Simulation summary

Q: What does r²SCAN give for an O atom (neighbours Ga at 1.94 Å (which has 5 O), Zn at 2.14 Å (5 O), In at 2.17 Å (5 O), In at 2.49 Å (3 O); 3.24 Å from the defect) at an O vacancy with one H 2.7 Å away (charge 0; as H on metal; the missing O was bonded to 1 In, 1 Ga and 1 Zn; the metals nearest to the vacant site are In at 2.0 Å, Zn at 2.1 Å, Zn at 2.3 Å, Zn at 3.1 Å and In at 3.2 Å) in amorphous InGaZnO4 (remark: a learned potential made the glass; the structure isn't a minimum in HSE06; it may ionize in a larger cell; this form is never the stable one in HSE06)?
A: The net s spin on the atom (in its PAW sphere) is 0.004 electrons and the net p spin on the atom (in its PAW sphere) is 0.031 electrons.